Task: estimate the HSE06, as a correction to r2SCAN+rVV10 result for the (100) surface of MgZn2S3 (space group Cmc21).
Answer: IP (HSE06, most stable facet) 7.10 eV and electron affinity χ calculated with HSE06 3.22 eV

Task: estimate the HSE06, as a correction to r2SCAN+rVV10 result for the LaBN2 (1-10) surface (space group P-1) (remark: about 0.4 eV less on a face of like energy).
Answer: IP (HSE06, most stable facet) 4.77 eV and electron affinity χ calculated with HSE06 1.56 eV